At the PBEsol level, M'-YTaO4 (P2/c) (+1.6% biaxial strain in the (001) plane, other dimensions held) shows an energy relative to the unstrained cell of 6.394 meV/atom and a mean in-plane stress, positive in tension of 5.145 GPa. At the GFN1-xTB (tight binding) level, In$_{2}$Ga$_{5}$P$_{7}$ (R3m) (+4.5% [1$\bar{1}$00] uniaxial strain, lateral dimensions fixed) shows an energy relative to the unstrained cell of 16.54 meV/atom and a uniaxial stress, positive in tension of 4.879 GPa. According to PET-OMAD-S (machine-learned potential), GaAlNP (Pmm2) (-1.5% uniaxial strain along [100]) has an energy relative to the unstrained cell of 1.807 meV/atom and a uniaxial stress, positive in tension of -2.426 GPa. According to PBE, tetragonal GeO$_{2}$ (ε_[110] = +0.75%, uniaxial) has an energy relative to the unstrained cell of 0.487 meV/atom and a uniaxial stress, positive in tension of 2.633 GPa. According to PET-OMAD-S (machine-learned potential), monoclinic ZrO$_{2}$ (ε$_{biax}$ = +3% in the (001) plane) has an energy relative to the unstrained cell of 23.69 meV/atom and a mean in-plane stress, positive in tension of 10.59 GPa. At the PET-OMat-S (machine-learned potential) level, YB$_{3}$O$_{6}$ (Ibam) (ε$_{biax}$ = +1.2% in the (100) plane) shows an energy relative to the unstrained cell of 3.249 meV/atom and a mean in-plane stress, positive in tension of 4.233 GPa. At the PBEsol level, wurtzite GaSb (ε$_{biax}$ = -3% in the (10$\bar{1}$0) plane) shows an energy relative to the unstrained cell of 18.55 meV/atom and a mean in-plane stress, positive in tension of -3.574 GPa. According to MEAM (force field), AlN (ε$_{biax}$ = +1% in the (0001) plane) has an energy relative to the unstrained cell of 2.256 meV/atom and a mean in-plane stress, positive in tension of 3.380 GPa.